DFT results

- ZrHf3CN3 (#123): r2SCAN+D3(BJ)-ATM+SOC computed VBM–CBM gap 0.00 eV
- Al5Ga2P4Sb3 (#160): HISS computed VBM–CBM gap 0.81 eV
- Zn3SSe2 (Imm2): DFT-PBEsol computed VBM–CBM gap 1.44 eV
- BiHgLiF6 (#143): evGW@r2SCAN computed VBM–CBM gap 6.41 eV